DFT results

[DFT-r2SCAN] hexagonal ZrCuZn (P6_3/mmc): reflectance (450 nm) = 55 %, reflectance (550 nm) = 67 %, reflectance (633 nm) = 67 %, reflectance (650 nm) = 65 %
[DFT-r2SCAN] ZrCoGa5 (P4/mmm): reflectance (450 nm) = 53 %, reflectance (550 nm) = 47 %, reflectance (633 nm) = 50 %, reflectance (650 nm) = 52 %
[DFT-r2SCAN] trigonal Mn2Ni4Zn3 (P-3m1): reflectance (450 nm) = 46 %, reflectance (550 nm) = 51 %, reflectance (633 nm) = 55 %, reflectance (650 nm) = 54 %
[DFT-r2SCAN] orthorhombic YPtAu (Cmcm): reflectance (450 nm) = 45 %, reflectance (550 nm) = 47 %, reflectance (633 nm) = 43 %, reflectance (650 nm) = 43 %
[DFT-r2SCAN] monoclinic Rh5Ir (C2/m): reflectance (450 nm) = 77 %, reflectance (550 nm) = 82 %, reflectance (633 nm) = 82 %, reflectance (650 nm) = 82 %
[DFT-r2SCAN] cubic CaYPdAu (F-43m): reflectance (450 nm) = 33 %, reflectance (550 nm) = 52 %, reflectance (633 nm) = 60 %, reflectance (650 nm) = 60 %
[DFT-r2SCAN] Hf3Ga3Al (Cmcm): reflectance (450 nm) = 44 %, reflectance (550 nm) = 47 %, reflectance (633 nm) = 50 %, reflectance (650 nm) = 50 %
[DFT-r2SCAN] tetragonal TaNb2Mo (P4/mmm): reflectance (450 nm) = 56 %, reflectance (550 nm) = 56 %, reflectance (633 nm) = 58 %, reflectance (650 nm) = 58 %
[r2SCAN+rVV10] tetragonal BaSrBiF2 (I4mm): reflectance (450 nm) = 9 %, reflectance (550 nm) = 43 %, reflectance (633 nm) = 60 %, reflectance (650 nm) = 61 %
[DFT-r2SCAN] Ag5ZnSb (P4/mmm): reflectance (450 nm) = 65 %, reflectance (550 nm) = 75 %, reflectance (633 nm) = 80 %, reflectance (650 nm) = 81 %
[r2SCAN+rVV10] orthorhombic Rb2HgBr (Cmcm): reflectance (450 nm) = 7 %, reflectance (550 nm) = 13 %, reflectance (633 nm) = 20 %, reflectance (650 nm) = 21 %
[DFT-r2SCAN] monoclinic Ca2Rh2Zn3 (C2/m): reflectance (450 nm) = 51 %, reflectance (550 nm) = 53 %, reflectance (633 nm) = 58 %, reflectance (650 nm) = 58 %
[DFT-r2SCAN] hexagonal Mg3Rh3CuZn2 (P-62m): reflectance (450 nm) = 48 %, reflectance (550 nm) = 53 %, reflectance (633 nm) = 55 %, reflectance (650 nm) = 56 %
[DFT-r2SCAN] hexagonal LaRh6P4 (P-6m2): reflectance (450 nm) = 53 %, reflectance (550 nm) = 49 %, reflectance (633 nm) = 49 %, reflectance (650 nm) = 48 %
[DFT-r2SCAN] La2CuAl7 (P-4m2): reflectance (450 nm) = 59 %, reflectance (550 nm) = 62 %, reflectance (633 nm) = 62 %, reflectance (650 nm) = 62 %
[DFT-r2SCAN] orthorhombic Rh5In3 (Cmmm): reflectance (450 nm) = 54 %, reflectance (550 nm) = 56 %, reflectance (633 nm) = 62 %, reflectance (650 nm) = 62 %
[DFT-r2SCAN] BaNi2In (R-3m): reflectance (450 nm) = 53 %, reflectance (550 nm) = 47 %, reflectance (633 nm) = 49 %, reflectance (650 nm) = 49 %
[DFT-r2SCAN] tetragonal Sr2Ni3PtSb4 (P-4m2): reflectance (450 nm) = 35 %, reflectance (550 nm) = 40 %, reflectance (633 nm) = 48 %, reflectance (650 nm) = 50 %
[DFT-r2SCAN] tetragonal ZrMnGe2 (P4/nmm): reflectance (450 nm) = 50 %, reflectance (550 nm) = 51 %, reflectance (633 nm) = 56 %, reflectance (650 nm) = 55 %
[DFT-r2SCAN] MgNi4Zn3 (P4/mmm): reflectance (450 nm) = 43 %, reflectance (550 nm) = 57 %, reflectance (633 nm) = 63 %, reflectance (650 nm) = 63 %
[DFT-r2SCAN] tetragonal Ag4Zn5Ga (P4/mmm): reflectance (450 nm) = 80 %, reflectance (550 nm) = 84 %, reflectance (633 nm) = 85 %, reflectance (650 nm) = 85 %
[DFT-r2SCAN] Sr2In3Ge (Pmm2): reflectance (450 nm) = 46 %, reflectance (550 nm) = 52 %, reflectance (633 nm) = 46 %, reflectance (650 nm) = 45 %
[DFT-r2SCAN] LaCuP2 (Fmm2): reflectance (450 nm) = 43 %, reflectance (550 nm) = 41 %, reflectance (633 nm) = 40 %, reflectance (650 nm) = 41 %
[DFT-r2SCAN] monoclinic Sc4Pt2Zn5 (P2/m): reflectance (450 nm) = 47 %, reflectance (550 nm) = 52 %, reflectance (633 nm) = 64 %, reflectance (650 nm) = 65 %
[DFT-r2SCAN] orthorhombic Nb4GeC2 (Cmcm): reflectance (450 nm) = 50 %, reflectance (550 nm) = 55 %, reflectance (633 nm) = 58 %, reflectance (650 nm) = 58 %
[DFT-r2SCAN] Mg4Ir3Cu (I4/mmm): reflectance (450 nm) = 56 %, reflectance (550 nm) = 63 %, reflectance (633 nm) = 66 %, reflectance (650 nm) = 68 %
[DFT-r2SCAN] monoclinic Au2ZnBi (P2_1/m): reflectance (450 nm) = 64 %, reflectance (550 nm) = 69 %, reflectance (633 nm) = 68 %, reflectance (650 nm) = 68 %
[DFT-r2SCAN] hexagonal CrP (P-6m2): reflectance (450 nm) = 48 %, reflectance (550 nm) = 52 %, reflectance (633 nm) = 48 %, reflectance (650 nm) = 49 %
[DFT-r2SCAN] rhombohedral YHfPd2 (R-3m): reflectance (450 nm) = 40 %, reflectance (550 nm) = 47 %, reflectance (633 nm) = 56 %, reflectance (650 nm) = 58 %
[DFT-r2SCAN] hexagonal Hf3Rh2Zn3 (P-62m): reflectance (450 nm) = 53 %, reflectance (550 nm) = 51 %, reflectance (633 nm) = 59 %, reflectance (650 nm) = 62 %
[DFT-r2SCAN] tetragonal La2CuAu3Zn4 (P-4m2): reflectance (450 nm) = 59 %, reflectance (550 nm) = 57 %, reflectance (633 nm) = 66 %, reflectance (650 nm) = 67 %
[DFT-r2SCAN] orthorhombic DyPdGa (Pnma): reflectance (450 nm) = 42 %, reflectance (550 nm) = 52 %, reflectance (633 nm) = 61 %, reflectance (650 nm) = 62 %